Computed values

crystal, symmetry, case, functional, result
natrolite (Na2Al2Si3O10·2H2O), -, "(0 1 0) surface, top layer H, then AlO", r2SCAN, calculated surface bandgap Eg 4.61 eV
monoclinic ordered ZnGe0.5Si0.5N2, P2_1, "oxygen on the nitrogen site, lattice site 2a (0.06 0.34 0.9), host decomposition products as atomic reservoirs", r²SCAN with HSE06 band edges, formation energy with the Fermi level at midgap 0.25 eV